At the PBEsol level, Cu3Y3SeS5 (No. 157) shows a second-order elastic constant C44 of -0.25 GPa.
According to PET-OMAD-S (machine-learned potential), Cd3MgS3Te (No. 156) has a second-order elastic constant C44 of 14.07 GPa, a VRH Poisson's ratio of 0.369, a polycrystalline longitudinal sound velocity of 3.948 km/s, an aggregate shear-wave velocity V_S of 1.798 km/s and a Debye characteristic temperature from elastic data of 202.8 K.
At the PET-OMat-S (machine-learned potential) level, CoCN2 (cobalt carbodiimide) (No. 166) shows a second-order elastic constant C44 of 32.99 GPa, a maximum zone-centre vibrational frequency of the computational cell of 1910 cm-1, a VRH Poisson's ratio of 0.349, a polycrystalline longitudinal sound velocity of 7.016 km/s, an aggregate shear-wave velocity V_S of 3.376 km/s and a Debye characteristic temperature from elastic data of 541.3 K.
At the PET-OMAD-S (machine-learned potential) level, HfScB4 (No. 191) shows a second-order elastic constant C44 of 193.0 GPa, a VRH Poisson's ratio of 0.129, a polycrystalline longitudinal sound velocity of 7.831 km/s, an aggregate shear-wave velocity V_S of 5.110 km/s and a Debye characteristic temperature from elastic data of 779.6 K.